{"compound": "orthorhombic DyLaO3", "space_group": "No. 62", "method": "r²SCAN", "theoretical density [g/cm³]": 7.60, "formation energy with respect to competing phases [meV atom⁻¹]": 18}